DFT results

Ge2 H2 S3 [R$\bar{3}$], -1.5% (0001) biaxial strain by evGW@r²SCAN => calculated minimum direct band gap 5.281 eV